Calculated properties

Crystal & Case & Functional & Result \\
\hline
wurtzite aluminum nitride & missing aluminum atom complexed with hafnium at the aluminum position, -1 charge state, S = 1/2, symmetry close to C1 & HSE & net spin magnetization summed over all Al sites 0.01 electrons; net spin magnetization summed over all Hf sites 0.00 electrons; net spin magnetization summed over all N sites 0.99 electrons \\
sapphire (alumina) & iridium at the aluminum position, +3 charge state, S = 3/2, symmetry close to C3 & HSE & net spin magnetization summed over all Al sites 0.03 electrons; net spin magnetization summed over all Ir sites 1.56 electrons; net spin magnetization summed over all O sites 1.41 electrons \\